Task: estimate the r²SCAN result for YAgAu2Zn2 (P-3m1).
Answer: ⟨V_Bader⟩(Y) 15.2 Å3, ⟨V_Bader⟩(Ag) 17.7 Å3, ⟨V_Bader⟩(Au) 25.2 Å3 and ⟨V_Bader⟩(Zn) 14.0 Å3

Task: estimate the r²SCAN result for Li6NI3 (I4/m).
Answer: ⟨V_Bader⟩(Li) 4.1 Å3, ⟨V_Bader⟩(N) 31.8 Å3 and ⟨V_Bader⟩(I) 53.0 Å3

Q: What does r²SCAN give for Al1 Cu3 (P4/mmm)?
A: The ⟨V_Bader⟩(Cu) is 13.7 Å3 and the ⟨V_Bader⟩(Al) is 7.3 Å3.

Q: What does r²SCAN give for Cr1 Fe3 Hf2 (R-3m)?
A: The ⟨V_Bader⟩(Hf) is 14.4 Å3, the ⟨V_Bader⟩(Cr) is 13.7 Å3 and the ⟨V_Bader⟩(Fe) is 14.8 Å3.

Task: estimate the r²SCAN+rVV10 result for Ba1 Mg1 Sb2 (I4/mmm).
Answer: ⟨V_Bader⟩(Ba) 29.0 Å3, ⟨V_Bader⟩(Mg) 7.3 Å3 and ⟨V_Bader⟩(Sb) 45.9 Å3

Q: What does r²SCAN give for Co2 Ni2 Pt7 (P-1)?
A: The ⟨V_Bader⟩(Co) is 9.9 Å3, the ⟨V_Bader⟩(Ni) is 10.1 Å3 and the ⟨V_Bader⟩(Pt) is 16.2 Å3.

Task: estimate the r²SCAN+rVV10 result for Mn2PtS6 (C2/m).
Answer: ⟨V_Bader⟩(Mn) 9.0 Å3, ⟨V_Bader⟩(Pt) 15.3 Å3 and ⟨V_Bader⟩(S) 23.1 Å3

Q: What does r²SCAN+rVV10 give for Ag1 Br3 Cs1 Na1 (P2₁/m)?
A: The ⟨V_Bader⟩(Cs) is 38.0 Å3, the ⟨V_Bader⟩(Na) is 9.7 Å3, the ⟨V_Bader⟩(Ag) is 21.6 Å3 and the ⟨V_Bader⟩(Br) is 40.2 Å3.

Q: What does r²SCAN+rVV10 give for C₁₆H₃₂N₂O₉ (C2)?
A: The ⟨V_Bader⟩(C) is 6.7 Å3, the ⟨V_Bader⟩(H) is 4.6 Å3, the ⟨V_Bader⟩(O) is 15.4 Å3 and the ⟨V_Bader⟩(N) is 9.9 Å3.

Task: estimate the r²SCAN result for Ag4 Y2 Zn3 (Fmmm).
Answer: ⟨V_Bader⟩(Y) 15.8 Å3, ⟨V_Bader⟩(Ag) 21.2 Å3 and ⟨V_Bader⟩(Zn) 16.8 Å3

Task: estimate the r²SCAN result for Ag2 Au1 Mg1 (F-43m).
Answer: ⟨V_Bader⟩(Mg) 5.9 Å3, ⟨V_Bader⟩(Ag) 19.2 Å3 and ⟨V_Bader⟩(Au) 25.5 Å3

Q: What does r²SCAN+U+rVV10 give for Be2MnBr6 (Ibam)?
A: The ⟨V_Bader⟩(Be) is 2.2 Å3, the ⟨V_Bader⟩(Mn) is 14.5 Å3 and the ⟨V_Bader⟩(Br) is 38.1 Å3.

Q: What does r²SCAN give for Al1 C1 Cr1 V1 (P6₃mc)?
A: The ⟨V_Bader⟩(V) is 10.3 Å3, the ⟨V_Bader⟩(Cr) is 11.0 Å3, the ⟨V_Bader⟩(Al) is 15.4 Å3 and the ⟨V_Bader⟩(C) is 9.9 Å3.

Q: What does r²SCAN give for monoclinic CoSb₂ (P2₁/c)?
A: The ⟨V_Bader⟩(Co) is 13.3 Å3 and the ⟨V_Bader⟩(Sb) is 23.5 Å3.

Q: What does r²SCAN+U give for Ir1 Ni1 O4 (I4₁md)?
A: The ⟨V_Bader⟩(Ni) is 7.9 Å3, the ⟨V_Bader⟩(Ir) is 10.9 Å3 and the ⟨V_Bader⟩(O) is 10.5 Å3.

Q: What does r²SCAN give for Ga2 Hf1 Mn6 Sn4 (P6/mmm)?
A: The ⟨V_Bader⟩(Hf) is 17.1 Å3, the ⟨V_Bader⟩(Mn) is 13.7 Å3, the ⟨V_Bader⟩(Ga) is 18.7 Å3 and the ⟨V_Bader⟩(Sn) is 23.7 Å3.

Task: estimate the r²SCAN result for Ca4 Ir1 (I4₁/amd).
Answer: ⟨V_Bader⟩(Ca) 24.0 Å3 and ⟨V_Bader⟩(Ir) 63.3 Å3

Q: What does r²SCAN give for Bi1 Li2 Sb1 Se4 (P2/m)?
A: The ⟨V_Bader⟩(Li) is 4.1 Å3, the ⟨V_Bader⟩(Bi) is 23.0 Å3, the ⟨V_Bader⟩(Sb) is 22.0 Å3 and the ⟨V_Bader⟩(Se) is 34.3 Å3.

Q: What does r²SCAN+rVV10 give for C₄H₁₀CdN₆OS₂ (P2/c)?
A: The ⟨V_Bader⟩(Cd) is 17.3 Å3, the ⟨V_Bader⟩(C) is 9.6 Å3, the ⟨V_Bader⟩(O) is 19.7 Å3, the ⟨V_Bader⟩(N) is 18.5 Å3, the ⟨V_Bader⟩(H) is 2.7 Å3 and the ⟨V_Bader⟩(S) is 26.6 Å3.

Task: estimate the r²SCAN result for Co1 Cr2 Se6 Tl2 (C2/m).
Answer: ⟨V_Bader⟩(Tl) 29.5 Å3, ⟨V_Bader⟩(Co) 10.5 Å3, ⟨V_Bader⟩(Cr) 10.7 Å3 and ⟨V_Bader⟩(Se) 27.6 Å3

Q: What does r²SCAN give for Nb1 Pt5 Zn4 (P4/mmm)?
A: The ⟨V_Bader⟩(Nb) is 12.9 Å3, the ⟨V_Bader⟩(Pt) is 18.4 Å3 and the ⟨V_Bader⟩(Zn) is 10.2 Å3.

Q: What does r²SCAN give for LaMg2Ir2 (I4/mmm)?
A: The ⟨V_Bader⟩(La) is 21.6 Å3, the ⟨V_Bader⟩(Mg) is 6.3 Å3 and the ⟨V_Bader⟩(Ir) is 34.6 Å3.

Q: What does r²SCAN give for MnFe4SiB2 (I4/mcm)?
A: The ⟨V_Bader⟩(Mn) is 8.9 Å3, the ⟨V_Bader⟩(Fe) is 10.3 Å3, the ⟨V_Bader⟩(Si) is 12.6 Å3 and the ⟨V_Bader⟩(B) is 8.2 Å3.

Task: estimate the r²SCAN+U result for CoV3O8 (P1).
Answer: ⟨V_Bader⟩(Co) 11.9 Å3, ⟨V_Bader⟩(V) 8.1 Å3 and ⟨V_Bader⟩(O) 19.1 Å3